First-principles data

1. Sr6Co3ScO12 (P1): r2SCAN+U maximum sphere-projected spin moment 2.95 Bohr magnetons
2. F5 Mo1 Zn1 (C2/c): r2SCAN+U maximum sphere-projected spin moment 1.73 Bohr magnetons, mean spin splitting ⟨ΔEs⟩ of the filled bands (topmost 1 eV) 0.008 eV, mean spin splitting ⟨ΔEs⟩ of the empty bands (lowest 1 eV) 0.069 eV, E(best non-AM order) − E(best AM order) -0.1 meV per magnetic atom
3. Cr2 Mo1 O9 Sr3 (P-3m1): r2SCAN+U maximum sphere-projected spin moment 2.27 Bohr magnetons
4. Mn1 Rh5 (Amm2): r²SCAN maximum sphere-projected spin moment 3.66 Bohr magnetons
5. F3 In1 V1 (C2/m): r2SCAN+U+rVV10 maximum sphere-projected spin moment 2.18 Bohr magnetons
6. Ti6FeCo (Amm2): r²SCAN maximum sphere-projected spin moment 1.34 Bohr magnetons
7. Co6 In5 Zn1 (Cmmm): r²SCAN maximum sphere-projected spin moment 1.45 Bohr magnetons, E(best non-AM order) − E(best AM order) -54 meV per magnetic atom
8. F6 Li1 Ni1 Pd1 (P4_2nm): r2SCAN+U maximum sphere-projected spin moment 1.72 Bohr magnetons, E(best non-AM order) − E(best AM order) -2.6 meV per magnetic atom